Calculated properties

NaCdIrH6 in F-43m, at 2.5 GPa by PET-OMat-S (machine-learned potential) -> volume 9 Å³/atom
In₂MnS₂Se₂ in P1, triclinic by HSE -> net moment 0.7 μB/atom